Calculated properties

According to PBEsol ΔSCF on r2SCAN+rVV10 geometries, a Cl atom (bonded to In) of intact adsorbed InCl3 on O(2×2)/Ru(0001) surface with hcp-site O at 1/4 ML coverage (coverage 0.99 per nm²) (remark: its lab check passed, but had no case like this; partly dissociated, with a bond stretched by over 18%; at best metastable, as a reacted form is lower) has a Cl 2p3/2 binding energy (referenced to the Fermi level, calibrated to one measured line) of 197.89 eV.
According to PBEsol ΔSCF on r2SCAN+rVV10 geometries, a Cl atom (bonded to Zr; one of 4 alike) of intact adsorbed ZrCl4 on (OH + H)/Si(100)-(2×1) (one pair per dimer, all OH on one side of the row) (coverage 0.85 per nm²) (remark: its lab check passed, but had no case like this) has a Cl 2p3/2 core ionization energy (relative to the vacuum level of the surface with no adsorbate, calibrated using one experimental peak) of 202.74 eV.
According to r2SCAN ΔSCF on r2SCAN+rVV10 geometries, a Cl atom (bonded to Ti, and to 3 Mo of the surface; one of 2 alike) of intact adsorbed TiCl4 on bare Mo(110) surface (coverage 0.89 per nm²) (remark: its lab check passed, but had no case like this; partly dissociated, with a bond stretched by over 18%; at best metastable, as a reacted form is lower) has a Cl 2p3/2 binding energy (referenced to the Fermi level, calibrated to one measured line) of 199.58 eV.
According to r2SCAN ΔSCF on r2SCAN+rVV10 geometries, a Cl atom (in C3H7ClSi; bonded to Si; accepting an H bond from O) of the adsorbed product of the step O-Si(nPr)Cl2* + H → O-Si(nPr)Cl* + HCl (earlier: Si(nPr)Cl3 binds at O-H and loses Cl as HCl) on α-cristobalite SiO2(101) surface with 4.9 single silanol groups per nm² (coverage 0.61 per nm²) (remark: its lab check passed, but had no case like this; the product may have lower forms) has a Cl 2p3/2 core ionization energy (relative to the vacuum level of the surface with no adsorbate, calibrated using one experimental peak) of 205.44 eV.
At the r2SCAN ΔSCF on r2SCAN+rVV10 geometries level, a Cl atom (bonded to Hf; Cl-Hf 2.35 Å) of intact adsorbed HfCl4 on bare a-Al2O3 (coverage 0.90 per nm²) (remark: its lab check passed, but had no case like this; one small patch, and a learned potential made the glass; at best metastable, as a reacted form is lower) shows a Cl 2p3/2 core ionization energy (relative to the vacuum level of the surface with no adsorbate, calibrated using one experimental peak) of 204.09 eV.
According to PBEsol ΔSCF on r2SCAN+rVV10 geometries, a Cl atom (bonded to Cl; accepting an H bond from O) of intact adsorbed Cl2 on monoclinic HfO2(-111) hydroxylated to 2.3 bridged and 2.3 terminal OH groups/nm² (coverage 0.76 per nm²) (remark: its lab check passed, but had no case like this; less sure, as electrons probably drifted into a level that the hole pulls down) has a Cl 2p3/2 core ionization energy (relative to the vacuum level of the surface with no adsorbate, calibrated using one experimental peak) of 204.54 eV.